Calculated properties

We ran r²SCAN on an O atom (bonded to 1 In, 1 Ga and 1 Zn; 3.23 Å from the defect) at interstitial H (charge -1; as H on metal; nearest metals In at 1.8 Å, Ga at 2.2 Å, Ga at 2.5 Å, Ga at 2.7 Å and In at 2.8 Å) in amorphous In-Ga-Zn oxide (In:Ga:Zn = 1:4:1) (remark: not checked against measurements; a learned potential made the glass; usually not the lowest form at this charge; includes a lasting rearrangement of the glass; without the cell's charged background, about 0.2 eV higher per unit of positive charge; with the core hole its sign may differ) and found that its O 1s binding energy shift in the initial-state approximation, relative to the O mean in the pristine film is -0.75 eV and its O 1s binding energy shift in the initial-state approximation, relative to the same atom without the defect is 0.06 eV.
We ran r²SCAN on an O atom (bonded to 1 Ga and 3 Zn; 2.73 Å from the defect) at interstitial H (charge -1; as H on metal; nearest metals Zn at 1.7 Å, Zn at 1.7 Å, Ga at 3.1 Å, Ga at 3.2 Å and Ga at 3.4 Å) in a-GaZnO (Ga:Zn = 1:1) (remark: not checked against measurements; a learned potential made the glass; usually not the lowest form at this charge; without the cell's charged background, about 0.2 eV higher per unit of positive charge; with the core hole its sign may differ) and found that its O 1s binding energy shift in the initial-state approximation, relative to the O mean in the pristine film is -0.41 eV and its O 1s binding energy shift in the initial-state approximation, relative to the same atom without the defect is -0.33 eV.